With r2SCAN+rVV10, we obtain for CsPb2PuBr8 [P2/m] a [101]-direction electron mass of 3.8 m0.
With r2SCAN+U, we obtain for CoTeO$_{3}$ [Pnma, No. 62] an average Bader charge of Co of 1.42 e, an average Bader charge of Te of 2.36 e and an average Bader charge of O of -1.26 e.
With DFT-r2SCAN, we obtain for La$_{6}$Ag$_{3}$N$_{2}$ (lanthanum silver nitride) [I4/mmm, No. 139] a mean La Bader volume of 26.1 Å³, a mean Ag Bader volume of 38.7 Å³ and a mean N Bader volume of 16.5 Å³.
With DFT-r2SCAN, we obtain for La$_{4}$GaSnO (lanthanum gallium tin oxide) [Cmcm, No. 63] a bare plasma frequency ω$_{pl}$ of 2.03 eV, a root-mean-square Fermi velocity of 2.53 ×10⁵ m/s, an electrical resistivity times electron MFP of 34.3 ×10⁻¹⁶ Ω m², a lowest Drude plasma frequency of 1.84 eV, a plasma frequency along the direction where it is highest of 2.20 eV and an electrical resistivity times electron mean free path (ρ·λ) for transport along the best axis of 29.9 ×10⁻¹⁶ Ω m².